First-principles data

When PtGeP (Pbca) is calculated with r2SCAN+rVV10, the density is 10.00 g/cm³, the energy above competing phases is 56 meV/atom, the cohesive energy is 5.09 eV/atom and the states at Fermi level is 0.01 per eV per atom.
We ran r2SCAN+rVV10 on GeAs₂Te₄ (R3̄m) and found that its computed least direct gap is 0.48 eV.
When Hf₂InTe₄ (R3m) is calculated with r2SCAN+rVV10, the net magnetic moment is 0.03 μB/atom.
When PH₃/MgO(001) (Zn site, ε = −3%) is calculated with CCSD(T) embedded in MP2 and periodic PBE-D3, the binding energy is 0.183 eV.
When TaMoO₁₀P₂ (P4/n) is calculated with r2SCAN, for its lowest face, the surface energy is 0.26 J/m² and the ionisation energy of the face is 6.37 eV.
When Au₂Ba (P6/mmm) is calculated with r2SCAN+rVV10, the net magnetic moment is 0.00 μB/atom.
We ran r2SCANh on CrVO4-type InPO₄ and found that its formation energy is -2.28 eV/atom.
When CdTe, doped with 10^17.2 cm⁻³ P, grown at 1000 °C with anion share 0.2 is calculated with r2SCAN (remark: in holes, at the solubility limit), the log10 of the doping limit per cm³ is 19.91.